At the r2SCAN ΔSCF on r2SCAN+rVV10 geometries level, a surface Pt atom (bonded to 9 Pt, and to C and W of the adsorbate; 0.1 Å above the adsorbate-free surface's top heavy atom) beside the adsorbed product of the step W(CO)6 → W(CO)5* + CO* on bare Pt(111) (coverage 0.94 per nm²) (remark: its lab check passed, but had no case like this; the program warned about the relaxation's electronic state; the product may have lower forms) shows a core-level Pt 4f7/2 binding energy (from the Fermi level, calibrated to one measured line) of 71.57 eV, a core-level Pt 4f7/2 binding-energy shift (relative to the substrate's own line) of 0.51 eV, an initial-state part of the Pt 4f7/2 shift (relative to the substrate's own line) of 0.20 eV and a final-state (screening) part of the Pt 4f7/2 shift (relative to the substrate's own line) of 0.31 eV.